crystal & space group & case & method & result \\
\hline
Pb$_{2}$Ba$_{3}$O$_{7}$ & No. 69 & in the Ba$_{3}$Ti$_{2}$O$_{7}$ lattice & PBEsol & calculated smallest direct gap 1.688 eV \\
SnSrLi$_{2}$S$_{4}$ & No. 121 & uniaxially strained by -1.2% along [100] & PBE & reciprocal of the direction-averaged inverse hole effective mass 0.928 m0; strain energy 0.633 meV per atom; uniaxial tensile stress (negative in compression) -0.723 GPa \\